First-principles data

## Zr2Pd2AlBi (I-42d, tetragonal)
r²SCAN with spin–orbit coupling results
remark: The undoped crystal's own electrons and holes change the coefficient by 10 μV/K or more up to 10¹⁹ per cm³ at 600 K and up to 10²⁰ at 900 K, and the second set's often at heavier doping and lower temperature too. Those values, of which some even have their sign reversed, hang on the gap, and on giving electrons and holes the same relaxation time. HSE06 gives these bands a gap of 0.68 eV
intrinsic Seebeck coefficient at 300 K with DOS scattering: -903 uV/K
intrinsic Seebeck coefficient at 600 K with DOS scattering: -464 uV/K
intrinsic Seebeck coefficient at 900 K with DOS scattering: -330 uV/K

## HoAgSn (P63mc, hexagonal)
HSE06 results
intrinsic Seebeck coefficient at 300 K with DOS scattering: 8 uV/K
intrinsic Seebeck coefficient at 600 K with DOS scattering: 20 uV/K
intrinsic Seebeck coefficient at 900 K with DOS scattering: 26 uV/K

## NaPd3Si2 (Imm2, orthorhombic)
HSE06 with spin–orbit coupling results
intrinsic Seebeck coefficient at 300 K with DOS scattering: -9 uV/K
intrinsic Seebeck coefficient at 600 K with DOS scattering: -13 uV/K
intrinsic Seebeck coefficient at 900 K with DOS scattering: -14 uV/K

## Ba4Bi2O (P21/m, monoclinic)
r²SCAN with spin–orbit coupling results
remark: The undoped crystal's own electrons and holes change the coefficient by 10 μV/K or more up to 10¹⁸ per cm³ at 600 K and up to 10¹⁹ at 900 K, and the second set's often at heavier doping and lower temperature too. Those values hang on the gap, and on giving electrons and holes the same relaxation time. r2SCAN usually makes a gap too narrow. HSE06 gives these bands a gap of 0.61 eV
intrinsic Seebeck coefficient at 300 K with DOS scattering: -754 uV/K
intrinsic Seebeck coefficient at 600 K with DOS scattering: -325 uV/K
intrinsic Seebeck coefficient at 900 K with DOS scattering: -188 uV/K

## GeAs2Se4 (R-3m)
r²SCAN with spin–orbit coupling results
remark: The undoped crystal's own electrons and holes change the coefficient by 10 μV/K or more up to 10¹⁸ per cm³ at 600 K and up to 10¹⁹ at 900 K, and the second set's often at heavier doping and lower temperature too. Those values hang on the gap, and on giving electrons and holes the same relaxation time. r2SCAN usually makes a gap too narrow. HSE06 gives these bands a gap of 0.75 eV
intrinsic Seebeck coefficient at 300 K with DOS scattering: -789 uV/K
intrinsic Seebeck coefficient at 600 K with DOS scattering: -367 uV/K
intrinsic Seebeck coefficient at 900 K with DOS scattering: -241 uV/K

## Cs2Pd3Se4 (Fmmm, orthorhombic)
r²SCAN with spin–orbit coupling results
remark: The undoped crystal's own electrons and holes change the coefficient by 10 μV/K or more up to 10¹⁸ per cm³ at 900 K, and the second set's often at heavier doping and lower temperature too. Those values hang on the gap, and on giving electrons and holes the same relaxation time. r2SCAN usually makes a gap too narrow. HSE06 gives these bands a gap of 1.80 eV
intrinsic Seebeck coefficient at 600 K with DOS scattering: -483 uV/K
intrinsic Seebeck coefficient at 900 K with DOS scattering: -373 uV/K

## Ca2Mg2GeSi (P4mm, tetragonal)
r²SCAN with spin–orbit coupling results
remark: The undoped crystal's own electrons and holes change the coefficient by 10 μV/K or more up to 10¹⁸ per cm³ at 300 K, up to 10¹⁹ at 600 K and up to 10²⁰ at 900 K, and the second set's often at heavier doping and lower temperature too. Those values hang on the gap, and on giving electrons and holes the same relaxation time. r2SCAN usually makes a gap too narrow. HSE06 gives these bands a gap of 0.45 eV
intrinsic Seebeck coefficient at 300 K with DOS scattering: -146 uV/K
intrinsic Seebeck coefficient at 600 K with DOS scattering: 3 uV/K
intrinsic Seebeck coefficient at 900 K with DOS scattering: 49 uV/K

## CuAuGa2S4 (I-4, tetragonal)
HSE06 with spin–orbit coupling results
intrinsic Seebeck coefficient at 900 K with DOS scattering: -874 uV/K